Task: estimate the PET-OMat-S (machine-learned potential) result for GeSi2C2Sn (P3m1).
Answer: B0 110 GPa

Task: estimate the MACE-MPA-0 (machine-learned potential) result for ordered SrTe0.25S0.75 (Pm-3m, cubic).
Answer: B0 43 GPa